First-principles data

Mg30CoAlO32 in P4/mmm was studied in r2SCAN+U, where its theoretical density equals 3.71 g/cm³ and its ΔE vs. competing phases equals 27 meV atom⁻¹.
Cu2ZnSiTeSe3 in P1 was studied in r2SCAN+rVV10, where its theoretical density equals 5.49 g/cm³, its ΔE vs. competing phases equals 24 meV atom⁻¹ and its cohesive energy equals 3.57 eV per atom.
tetragonal Hf$_2$AlSi$_2$ in No. 127 was studied in r²SCAN, where its theoretical density equals 8.80 g/cm³, its ΔE vs. competing phases equals 115 meV atom⁻¹, its cohesive energy equals 5.70 eV per atom and its density of states at the Fermi level equals 0.62 per eV per atom.
Within r2SCAN+rVV10, monoclinic Li$_2$SiSe$_3$ in No. 9 is found to have a theoretical density of 3.43 g/cm³, a ΔE vs. competing phases of 3 meV atom⁻¹ and a cohesive energy of 3.69 eV per atom.
orthorhombic FeOBr in No. 59 was studied in r2SCAN+U, where its theoretical density equals 4.47 g/cm³ and its ΔE vs. competing phases equals 11 meV atom⁻¹.
L21 Ni$_2$TaAl was studied in r²SCAN, where its theoretical density equals 10.34 g/cm³, its ΔE vs. competing phases equals 13 meV atom⁻¹, its cohesive energy equals 5.69 eV per atom and its density of states at the Fermi level equals 0.51 per eV per atom.
Within r²SCAN, cubic Ti$_3$AuO in No. 221 is found to have a theoretical density of 8.50 g/cm³, a ΔE vs. competing phases of -37 meV atom⁻¹, a cohesive energy of 5.48 eV per atom and a density of states at the Fermi level of 0.65 per eV per atom.
alpha-quartz-type FePO$_4$ was studied in r²SCAN, where its theoretical density equals 3.01 g/cm³, its ΔE vs. competing phases equals 10 meV atom⁻¹ and its cohesive energy equals 5.34 eV per atom. In the lab, it shows a density of 3.05 g/cm³ (α, 298 K, average of five determinations, crystal structure).
SrSmAl4 in F-43m was studied in r²SCAN, where its theoretical density equals 4.35 g/cm³, its ΔE vs. competing phases equals 36 meV atom⁻¹ and its density of states at the Fermi level equals 0.46 per eV per atom.
Within r2SCAN+rVV10, orthorhombic Cd$_2$ZnTe$_2$S in No. 36 is found to have a theoretical density of 5.57 g/cm³, a ΔE vs. competing phases of 56 meV atom⁻¹ and a cohesive energy of 2.68 eV per atom.
Within r2SCAN+rVV10, cubic LiMgPtSn in No. 216 is found to have a theoretical density of 8.67 g/cm³, a ΔE vs. competing phases of -47 meV atom⁻¹, a cohesive energy of 3.96 eV per atom and a density of states at the Fermi level of 0.26 per eV per atom.
perovskite SrBiO$_3$ was studied in r2SCAN+rVV10, where its theoretical density equals 7.47 g/cm³, its ΔE vs. competing phases equals -11 meV atom⁻¹ and its cohesive energy equals 4.67 eV per atom.
CaZn7O8 in P3m1 was studied in r²SCAN, where its theoretical density equals 5.24 g/cm³, its ΔE vs. competing phases equals 39 meV atom⁻¹ and its cohesive energy equals 3.99 eV per atom.
hexagonal BaGa(BO$_3$)F$_2$ in No. 190 was studied in r²SCAN, where its theoretical density equals 5.08 g/cm³, its ΔE vs. competing phases equals -17 meV atom⁻¹ and its cohesive energy equals 5.73 eV per atom.
Within r²SCAN, B19 WIr is found to have a theoretical density of 20.99 g/cm³, a ΔE vs. competing phases of -26 meV atom⁻¹, a cohesive energy of 7.85 eV per atom and a density of states at the Fermi level of 0.59 per eV per atom.
Within r²SCAN, orthorhombic W$_2$C is found to have a theoretical density of 16.89 g/cm³, a ΔE vs. competing phases of 110 meV atom⁻¹, a cohesive energy of 7.86 eV per atom and a density of states at the Fermi level of 0.45 per eV per atom. When W2C (hexagonal) is measured, the cohesive energy is 8.44 eV per atom (atomization energy from thermochemical data at 298 K). When W2C (phase not stated) is measured, the density is 17.3 g/cm³.
Hg2WO4 in C2/c was studied in r2SCAN+U, where its theoretical density equals 9.40 g/cm³ and its ΔE vs. competing phases equals -28 meV atom⁻¹.
Within r²SCAN, Hg2In2S in R-3m is found to have a theoretical density of 8.88 g/cm³, a ΔE vs. competing phases of 36 meV atom⁻¹, a cohesive energy of 1.99 eV per atom and a density of states at the Fermi level of 0.33 per eV per atom.
Within r²SCAN, hexagonal ZrNi$_3$Ga$_2$ in No. 194 is found to have a theoretical density of 8.30 g/cm³, a ΔE vs. competing phases of 3 meV atom⁻¹, a cohesive energy of 4.74 eV per atom and a density of states at the Fermi level of 0.51 per eV per atom.
Within r²SCAN, InTe5 in P-1 is found to have a theoretical density of 5.10 g/cm³ and a cohesive energy of 2.40 eV per atom.
Within r2SCAN+rVV10, orthorhombic La$_2$PtO$_4$ in No. 64 is found to have a theoretical density of 8.45 g/cm³, a ΔE vs. competing phases of 40 meV atom⁻¹ and a cohesive energy of 6.57 eV per atom.
CaHf3N4 in C2/m was studied in r²SCAN, where its theoretical density equals 10.84 g/cm³, its ΔE vs. competing phases equals 19 meV atom⁻¹, its cohesive energy equals 6.90 eV per atom and its density of states at the Fermi level equals 0.20 per eV per atom.
orthorhombic Y$_3$ThBi$_4$ in No. 65 was studied in r²SCAN, where its theoretical density equals 8.59 g/cm³, its ΔE vs. competing phases equals 0 meV atom⁻¹, its cohesive energy equals 4.47 eV per atom and its density of states at the Fermi level equals 0.29 per eV per atom.
Within r²SCAN, Sc2RuGe2 in P4/mbm is found to have a theoretical density of 6.48 g/cm³, a ΔE vs. competing phases of 20 meV atom⁻¹, a cohesive energy of 5.26 eV per atom and a density of states at the Fermi level of 0.42 per eV per atom.